First-principles data

PBE+U gives CaB2MnO6 (R-3) a formation enthalpy of -2.73 eV/atom. DFT (PBEsol) gives AlInB2N4 (P3m1) a bulk modulus K of 216 GPa. r2SCAN meta-GGA gives stannite SnCdCu2Se4 (I-42m) (uniaxial strain ∥ [110]: +3%, transverse dimensions constant) an E(ε) − E(0) of 6.260 meV per atom and a uniaxial stress (tension positive) of 2.772 GPa. PBE0@PBE predicts that a 2D form of AlAuSe2 (under an in-plane biaxial strain of +0.75%) (remark: doubtful) has an electron affinity (EA) of 4.11 eV. PBE+U predicts that CaVF5 (C2/c) has a largest local spin magnetic moment μ_spin of 1.900 μ_B. r²SCAN+rVV10 gives Mn2Bi2O3Se2 (I4/mmm) (remark: not the ground state) an electronic DOS in a window of about ±0.2 eV centered on the Fermi energy of 0.088 states/eV per atom, a spin polarization near EF of 30.99 % and a largest local spin magnetic moment μ_spin of 4.362 μ_B. rev-vdW-DF2 predicts that ZnCdO2 (P4/mmm) has an electronic DOS in a window of about ±0.2 eV centered on the Fermi energy of 0.081 states/eV per atom. rev-vdW-DF2 gives Cu2Zn3O4Cl2 (I4/mmm) a mean atomic volume of 12.2 Å3/atom. r²SCAN+rVV10 predicts that α-PbO2-type SnO2 (Pbcn) has an effective mass of electrons of 0.21 m_0. Experimentally, SnO2 (P42/mnm) has an electron mass of 0.3 m_e (density-of-states). DFT (PBE) predicts that NiCoW2 (P4/mmm) (remark: not the ground state) has an electronic DOS in a window of about ±0.2 eV centered on the Fermi energy of 1.176 states/eV per atom, a spin polarization near EF of 1.19 % and a largest local spin magnetic moment μ_spin of 0.546 μ_B. SevenNet-l3i5 (machine-learned potential) gives GaInZn2O5 (P6_3/mmc) (+4.5% isotropic strain within the (0001) plane) an E(ε) − E(0) of 31.30 meV per atom and an average of the two in-plane principal stresses (tension taken as positive) of 8.313 GPa. DFT (PBEsol) predicts that Fe2Pd (P-6m2) (remark: doubtful) has an electronic DOS in a window of about ±0.2 eV centered on the Fermi energy of 1.096 states/eV per atom and a spin polarization near EF of -71.54 %. DFT-LDA gives TlScCs2Cl6 (Fm-3m) (+0.8% isotropic strain within the (001) plane) an effective mass of electrons of 1.28 m_0. DFT (PBE) predicts that cubic perovskite SnSrO3 (under uniaxial strain of +1% in the [001] direction) (remark: without LO-TO splitting) has a highest phonon wavenumber at q = 0 (without LO–TO splitting) of 658 1/cm. DFT (PBE) gives Zr2LaKO6 (P4/mmm) (under an applied pressure of 5 GPa) (remark: doubtful) a direction-averaged hole mass mh (harmonic mean) of 1.642 m_0. r2SCAN meta-GGA gives MgZnIn4O8 (F-43m) a calculated band gap Eg of 2.02 eV. WC gives CuW (P4/mmm) an electronic DOS in a window of about ±0.2 eV centered on the Fermi energy of 0.782 states/eV per atom and an average band velocity magnitude at EF of 5.052 10⁵ m/s. PET-OMat-S (machine-learned potential) predicts that Ag3Cu3Sn2 (Pm) (+1% uniaxial strain along [001]) has an E(ε) − E(0) of 0.183 meV per atom and a uniaxial stress (tension positive) of 0.260 GPa. PBE+D3(BJ) gives Zr2Se3Te (Cm) (+0.5% isotropic strain within the (100) plane) a calculated band gap Eg of 0.00 eV. DFT (PBEsol) predicts that Zn3CuNi2 (P4/mmm) (-2% isotropic strain within the (110) plane) has a calculated band gap Eg of 0.00 eV. MACE-MPA-0 (machine-learned potential) predicts that HgCdSSe (P3m1) (remark: without LO-TO splitting) has a highest phonon wavenumber at q = 0 (without LO–TO splitting) of 236 1/cm. r2SCAN meta-GGA predicts that TaFeO4 (Cmm2) (remark: not the ground state) has a mean atomic volume of 11.2 Å3/atom. DFT (PBEsol) gives HfZr2TiN4 (C2/m) (+1% uniaxial strain along [001]) a mean atomic volume of 11.2 Å3/atom. DFT (PBEsol) predicts that SnSi2 (P3m1) (-2.4% isotropic strain within the (0001) plane) has an electronic DOS in a window of about ±0.4 eV centered on the Fermi energy of 0.204 states/eV per atom.